Simulation summary

Formula	Symmetry	System	Functional	Remark	Result
Ca2AlIn3O8	Pm, No. 6	-	MACE-MPA-0 (machine-learned potential)	-	Debye temperature derived from elastic moduli 365.4 K
SrCu2Se2	I4/mmm, No. 139	-	optPBE-vdW	-	directional harmonic mean hole mass ⟨1/m_h*⟩⁻¹ 1.173 m₀
In2SnTe	I-42d, No. 122	-	PBEsol	-	elastic stiffness c44 20.61 GPa; ν_VRH 0.310; polycrystalline P-wave velocity 3.204 km/s; shear sound speed (polycrystalline) 1.681 km/s; Debye temperature derived from elastic moduli 169.7 K
CdZnTe2	R3m	-	Stillinger-Weber (force field)	without LO-TO splitting	maximum zone-center phonon frequency (no LO-TO splitting) 268 1/cm
CaMnSn	P4/nmm, No. 129	-	PBEsol	not the ground state	formation energy -0.2 eV/atom
ZrNbN2	Pmmn, No. 59	-	r2SCAN+D3(BJ)	-	density of states N(E) averaged over approximately E_F ± 0.2 eV 0.395 states/eV per atom
SrCu5	F-43m, No. 216	on the lattice of SrAu5	r2SCAN	without LO-TO splitting	maximum zone-center phonon frequency (no LO-TO splitting) 114 1/cm
NaBiSn2O6	R3, No. 146	-	WC	-	directional harmonic mean hole mass ⟨1/m_h*⟩⁻¹ 1.708 m₀